| crystal | system | method | remark | result |
|---|---|---|---|---|
| 1.0×10²¹ cm⁻³ As-doped SiC (polytype 4H, P63mc, Si-site dopant fraction 2.08%) | uncharged dopants in a regular array, each on a quasi-cubic site next to 4 carbon atoms, r2SCAN lattice as before doping, 3m symmetry at the dopant, SOC ignored | TASK on r2SCAN geometries | not checked against measurements; another form is close in energy, and other methods may prefer it | Fermi level above the conduction band edge (undoped host with as many electrons in jellium) 0.382 eV |
| InAs (F-43m) with S on 6.25% of the As sites (1.1×10²¹ cm⁻³) | periodic array of neutral dopants, at the undoped r2SCAN+rVV10 lattice, no spin-orbit coupling | DFT-r2SCAN | not checked against measurements; the sampled k-points may miss some valleys | Fermi level above the conduction band edge (undoped host with as many electrons in jellium) 1.451 eV |
| SiGe (F-43m) with Bi replacing 0.926% of the Si atoms (2.2×10²⁰ cm⁻³) | ordered alloy, neutral dopants in a periodic supercell, undoped r2SCAN lattice parameters, without SOC | DFT-r2SCAN | not checked against measurements | Fermi level above the conduction band edge (undoped host with as many electrons in rigid bands) 0.105 eV; density of states at the Fermi level (undoped host with as many electrons in rigid bands) 3.1e+21 per eV per cm³ |
| ZnO (space group P6_3mc) doped with 8.8×10²⁰ cm⁻³ of Ga replacing 2.08% of the Zn atoms | periodically doped with neutral impurities, r2SCAN cell parameters from before doping, excluding SOC | DFT-r2SCAN | not checked against measurements | Fermi level above the conduction band edge (undoped host with as many electrons in rigid bands) 1.060 eV; density of states at the Fermi level (undoped host with as many electrons in rigid bands) 1.7e+21 per eV per cm³ |
| InGaZnO₄ (R3m) containing 3.1×10²¹ cm⁻³ of Hf_Zn defects (25% of Zn sites) | Ga and Zn on separate crystal planes, periodically arranged neutral dopants, cell fixed to the undoped r2SCAN one, spin-orbit interaction omitted | TASK on r2SCAN geometries | not checked against measurements; the Fermi level is uncertain | Fermi level above the conduction band edge 2.513 eV |
| As-doped Si (Fd-3m, 3.12 at.% substitutional As, 1.5×10²¹ cm⁻³) | periodically doped with neutral impurities, r2SCAN cell parameters from before doping, excluding SOC | HSE06 on r2SCAN geometries | not checked against measurements | Fermi level above the conduction band edge (undoped host with as many electrons in jellium) 0.363 eV |
| Bi-substituted Si₃Ge (P-4m2, 4.17% of the Si sublattice, dopant concentration 1.5×10²¹ cm⁻³) | ordered alloy, periodic array of neutral dopants, site beside 2 Si and 2 Ge, at the undoped r2SCAN lattice, site symmetry mm2, no spin-orbit coupling | HSE06 on r2SCAN geometries | not checked against measurements; another form is close in energy, and other methods may prefer it | Fermi level above the conduction band edge (undoped host with as many electrons in rigid bands) 0.540 eV; density of states at the Fermi level (undoped host with as many electrons in rigid bands) 6.8e+21 per eV per cm³ |
| GaN:Si (P63mc, [Si] = 1.2×10²¹ cm⁻³, 2.78% of Ga sites) | periodically doped with neutral impurities, r2SCAN cell parameters from before doping, excluding SOC | DFT-r2SCAN | not checked against measurements | Fermi level above the conduction band edge (undoped host with as many electrons in jellium) 1.343 eV |